DFT results

Calculations on the activated complex of the gas-phase reaction in which Si2Cl6 silylates WOF4 to yield WO(SiCl3)F3 and SiCl3F (singlet reaction channel) with ωB97X-D3(BJ) yield a d(Si–F) of the forming bond of 1.69 Å and a MBO(Si···F) for the bond being formed of 0.79.

Calculations on the intermediate in the aqueous cleavage of the Si-F bond of Si(OH)3-F by acid hydrolysis with H3O⁺ (no further explicit waters, etchant at 1 mol/L, associative path; at this point: adduct) with B3LYP-D4/C-PCM yield a Si–F distance to the leaving group of 1.611 Å.

With ωB97X-D3(BJ), we obtain for the post-reactive complex in the gas-phase reaction of SiF3OCH3 with CH3OH to give SiF2(OCH3)2 and HF (singlet state) a Si–F separation for the bond that undergoes scission in the reaction of 3.72 Å, a MBO(Si–F) for the bond broken during the reaction of 0.00, a H–O separation for the bond that undergoes scission in the reaction of 1.66 Å, a MBO(H–O) for the bond broken during the reaction of 0.08, a Si–O separation for the bond created by the reaction of 1.63 Å and a Si-O MBO (bond formed on reaction) of 1.12.

With ωB97X-D3(BJ), we obtain for the encounter complex for gas-phase conversion of InF3 and SiCl4 into InClF2 and SiCl3F by ligand exchange (singlet state) a Si–F separation for the bond created by the reaction of 3.37 Å and a Si-F MBO (bond formed on reaction) of 0.02.